At the LAK on r2SCAN geometries level, Lu-doped InGaZnO4 (R3m, 25% of Zn sites substituted, 3.1×10²¹ cm⁻³) (Ga and Zn on separate crystal planes, periodically arranged neutral dopants, cell fixed to the undoped r2SCAN one, spin-orbit interaction omitted) (remark: not checked against measurements) shows a doping-induced conduction band edge shift (aligned at the host cores) of -0.001 eV, a spectral weight PKm(k) of the conduction band edge state of 98 % and a Lu character of the CBM of 3.2 %.
At the one-shot HSE06 on r2SCAN+rVV10 orbitals and geometries level, a free-standing (001) film of 2 cation layers cut from monoclinic (P21/c) Hf0.5Zr0.5O2 (Hf and Zr in alternate planes, bare) (remark: not checked against measurements; it may have no barrier to the lower form; only metastable) shows a surface energy γ (mean of both faces) of 1.8 J m⁻² and a relative energy with the bulk monoclinic (P21/c) phase set to zero of 1471.0 meV per cation.
At the RPBE level, a platinum substitutional on aluminum (Pt_Al) in B2 NiAl (space group Pm-3m) (remark: not checked against measurements) shows a trace of the relaxation volume tensor of 2.9 Å³, a formation energy sensitivity to equibiaxial tensile strain in the (001) plane, ∂E_form/∂ε of -19 meV/% and a dE_f/dε (uniaxial stress ∥ [100], tensile ε > 0) of -6 meV/%.
At the harmonic transition-state theory on optB88-vdW//rev-vdW-DF2 level, CCHCHCHC(C)CC* → CCHCHCHCC* + C2* on Mo(321) (remark: the same calculation in rev-vdW-DF2 missed its lab check on barriers) shows a log10 k_fwd (s⁻¹) at 200 °C of 9.8, a log10 k_fwd (s⁻¹) at 300 °C of 10.4, a log10 k_fwd (s⁻¹) at 400 °C of 10.8 and a 300 °C reverse rate constant per site at unit coverages, log10(k/s⁻¹) of 2.9.
According to CCSD(T)//ωB97X-D3(BJ), F⁺ fragment ion production via e⁻ + PFBr → PBr + F⁺ + 2e⁻ in the gas phase (remark: not checked against measurements) has a thermodynamic threshold (T = 0 K) of 22.04 eV.
According to HSE06 on r2SCAN+rVV10 geometries, P42/nmc-phase Hf0.5Zr0.5O2 whose cation sites are 9.38% Zn and whose O sites are 4.69% vacant, the vacancies compensating the dopant (0 GPa, Zr15Hf14Zn3O61 quasirandom supercell, single configuration) (remark: not checked against measurements; the tetragonal cell is distorted, and is tetragonal only on average) has a calculated bandgap (counting any defect levels) of 5.4 eV.
According to ωB97M-V//r2SCAN+rVV10, Hf(OMe)4 adsorbed on diamond(100)-(2×1), with one H on each dimer atom (coverage 0.99 per nm², intact) (remark: not checked against measurements; counts from the monomer, though the vapour can be largely dimers) has an adsorption energy (negative if bound) of -0.65 eV.
At the r²SCAN level, an O atom (bonded to 2 Ga and 1 Zn; 3.16 Å from the defect) at an O vacancy (charge +2; the missing O was bonded to 1 Ga and 2 Zn; nearest metals Zn at 2.6 Å, Zn at 2.8 Å, Zn at 2.9 Å, Ga at 2.9 Å and Ga at 3.5 Å) in glassy InGaZnO4 (remark: such values missed their lab check; a learned potential made the glass) shows an electric quadrupole coupling constant C_Q of the O-17 nucleus of 5.89 MHz and a ηQ of 0.44.
According to r2SCAN-D4/SMD//B3LYP-D4 with no outer waters and a literature proton hydration energy, Zr(OH)4(H2O)2(aq) + H⁺ + NO3⁻ = Zr(NO3)(OH)3(H2O)2(aq) + H2O (ligand, in any protonation state: nitrate) (remark: not checked against measurements, and ωB97M-V/SMD's mean absolute error on binding constants is 8.1 log units) has a log10(Keq) at T = 25 °C of 5.5.
According to rev-vdW-DF2, cyclo[CCCHCHCH] adsorbed on Sc/Si-terminated ScSi(010) (axes c < a < b) has a d(C_ads–Si_surf), shortest of 2.07 Å, a d(C_ads–Sc_surf), shortest of 2.32 Å, a largest C-C bond length inside the adsorbate of 1.50 Å and a longest C–H bond in the adsorbed species of 1.10 Å.
According to r2SCAN+rVV10, one Ne atom on free-standing graphene with a six-atom hole (one ring) whose 6 rim atoms each carry one H (remark: r2SCAN+rVV10 missed its lab check on the few such cases measured) has a ΔE (free gas → permeation TS) of 0.72 eV, an energy of the physisorbed state relative to the separated adsorbate and surface of -0.085 eV and an Ea for membrane permeation (from the physisorbed state) of 0.81 eV.
According to r2SCAN+rVV10//rev-vdW-DF2, an adlayer of NH2 on Si-terminated C49-TiSi2(021) (axes a < c < b) (1.36 nm² cell) (remark: not checked against measurements) has an average formation energy per adsorbate with respect to NH3 and H2 gases, 0.7 adsorbates/nm² of -1.52 eV, an average formation energy per adsorbate with respect to NH3 and H2 gases, 3.7 adsorbates/nm² of -1.13 eV, an average formation energy per adsorbate with respect to NH3 and H2 gases, 5.2 adsorbates/nm² of -0.95 eV and an average formation energy per adsorbate with respect to NH3 and H2 gases, 7.4 adsorbates/nm² of -0.79 eV.
According to PBE0-D3(BJ), the gas-phase reaction Si(NH2)4 → Si(NH2)3 + NH2 (remark: not checked against measurements) has a BDE_298 of 455.4 kJ/mol and an entropy of reaction, ΔS_rxn (T = 298 K, P = 1 bar) of 191 J/(mol K).
According to r2SCAN on r2SCAN+rVV10 geometries, an O atom (bonded to C, and to Ti of the surface; O-C 1.23 Å, O-surface Ti 2.13 Å) of intact adsorbed tricarbonyl(1,3-cyclohexadiene)ruthenium on clean TiN(100) slab (surface coverage 0.86 nm⁻²) has a net Bader charge of the oxygen atom in the ground state of -1.24 e, a net Bader charge of the core-ionized oxygen atom, core-hole charge included of -0.79 e and a Bader electrons gained by the adsorbate upon core-hole creation (overestimates the charge transfer) of 0.80.
According to ωB97M-V/SMD//B3LYP-D4, the aqueous cleavage of the Si-F bond of Si(OH)2F-F by water (3 further explicit waters, in pure water, an alternative to the lowest path found, associative path) (remark: this method missed its lab check) has a Gibbs free energy barrier at 25 °C (largest rise from the reactants or any preceding minimum) of 51.4 kJ/mol.
According to r2SCAN+rVV10//rev-vdW-DF2, the O-transfer step from adsorbed CH3CO to the Rh(111) surface, CH3CO* → CH3C* + O* (remark: not checked against measurements; the slab's lower magnetic state isn't used) has a ΔE_rxn (species adsorbed separately) of -0.46 eV.